Computed values

hybrid DFT (HSE06) run on BaGe7As10P2 (space group P-1) (remark: doubtful: it includes the strain energy of another functional's geometry) finished: energy relative to the composition-weighted average of BaGe7P12 and BaGe7As12 in their R-3 forms = 5.879 meV per atom